* La2AgCu (P4/mmm), (110) surface, 7.9 Å film: hybrid DFT (HSE06) (remark: doubtful: it includes the strain energy of another functional's geometry) surface energy σ 0.82 J/m2